DFT results

Q: What does r2SCAN+rVV10 give for bare HfO₂(001) (monoclinic, rearranged, 5.7 O replaced per nm², 2 Cl added per O removed) (surface unit cell of 1.05 nm²) (remark: a rebuilt layer, which a real surface needn't reach; from a provisional projection)?
A: The mean ICOHP of the intact back bonds to O before the modification (lifted surface Hf bonded to 4 Cl of the added atoms) is -6.96 eV and the mean ICOHP of the intact back bonds to O after the modification (lifted surface Hf bonded to 4 Cl of the added atoms) is -7.30 eV.